Calculated properties

zinc blende boron nitride ((110) biaxial strain, ε = -1%) was studied in PBEsol, where its effective mass of electrons equals 0.38 m₀.
B1 strontium telluride (+1.6% biaxial strain parallel to (001), zero out-of-plane strain) was studied in WC (remark: doubtful), where its effective mass of electrons equals 0.35 m₀.
marcasite-type osmium diphosphide was studied in PBEsol, where its effective mass of electrons equals 0.74 m₀.
Within PBE+D3, β-cristobalite silica (No. 122) (pressure: 2 GPa) is found to have an effective mass of electrons of 0.53 m₀. Experiment gives SiO2 (amorphous) an electron mass of 0.5 m_e (film, tunnelling effective mass, thermally grown thin oxide, Fowler-Nordheim tunnelling).
Within LAK, cubic barium fluoride (pressure: 7.5 GPa) is found to have an effective mass of electrons of 0.50 m₀.
Within LDA, K2O6BrCl (No. 160) is found to have an effective mass of electrons of 0.76 m₀.
Within PBE+D3, Al2GaP2As (No. 119) (remark: doubtful) is found to have an effective mass of electrons of 0.34 m₀.
Within LDA, TiSi3C4 (No. 115) ((001) biaxial strain, ε = +1%) is found to have an effective mass of electrons of 0.39 m₀.
rock salt calcium sulfide (No. 225) was studied in PBE, where its effective mass of electrons equals 0.43 m₀.
Within PBEsol, K2PdC2 (potassium palladium carbide) (No. 164) (ε_[0001] = +1.5%, uniaxial) is found to have an effective mass of electrons of 0.39 m₀.
Within PBEsol, SrAlSiH (P3m1) is found to have an effective mass of electrons of 0.24 m₀.
wurtzite aluminum nitride (-2.25% biaxial strain parallel to (0001), zero out-of-plane strain) was studied in PBEsol, where its effective mass of electrons equals 0.32 m₀.
ordered Cs0.25K0.75Br (No. 221) was studied in PBE, where its effective mass of electrons equals 0.40 m₀.
Within rev-vdW-DF2, NaSrSb (sodium strontium antimonide) (No. 189) is found to have an effective mass of electrons of 0.14 m₀.
Within PBEsol, B3 aluminum phosphide is found to have an effective mass of electrons of 0.32 m₀.
Within PBEsol, sodium indate (NaInO2) (No. 166) (ε_[0001] = -2.25%, uniaxial) is found to have an effective mass of electrons of 0.27 m₀.
NaNCO (No. 160) was studied in SCAN, where its effective mass of electrons equals 0.62 m₀.
half-Heusler IrTiSb was studied in PBEsol, where its effective mass of electrons equals 0.63 m₀.
ordered Sc0.5Ga0.5N (No. 166) was studied in PW91, where its effective mass of electrons equals 0.51 m₀.
InB2N2P (No. 119) was studied in r²SCAN+rVV10 (remark: doubtful: the gap is so narrow that the bands may be inverted), where its effective mass of electrons equals 0.21 m₀.
KLiTe (potassium lithium telluride) (No. 129) (pressure: 2 GPa) was studied in vdW-DF-C09, where its effective mass of electrons equals 0.24 m₀.
half-Heusler TiRhSb (F-43m) was studied in LDA, where its effective mass of electrons equals 0.61 m₀.
Within LDA (VWN), cubic potassium bismuthide (No. 225) (pressure: 1.5 GPa) is found to have an effective mass of electrons of 0.06 m₀.
Within MS2, cubic boron arsenide ((111) biaxial strain, ε = +1.6%) is found to have an effective mass of electrons of 0.30 m₀.